formula; symmetry; method; remark; atomic volume [Å³/atom]
Cs2RbGaF6; R-3; r²SCAN; doubtful; 19.2
YZrN2; P4/mmm; r²SCAN; -; 13.2
chalcopyrite CdGeAs2; I-42d, tetragonal; LDA; -; 24.3
SrSnS3; Pnma, orthorhombic; r²SCAN; -; 23.9